crystal	space group	case	theory	work function [eV]
CoPdAs	No. 62	(0 1 0) slab, 3.7 Å film	DFT (PBE)	4.67
Ta2WN3	No. 189	(10-10) slab, 17.9 Å film	DFT (PBE)	4.68
Pt3Au	C2/c	(001) surface, 9.1 Å film	DFT (PBE)	5.54
ordered TiSi0.5Ge0.5	No. 187	(0 1 0) slab, 5.2 Å film	DFT (r2SCAN)	3.89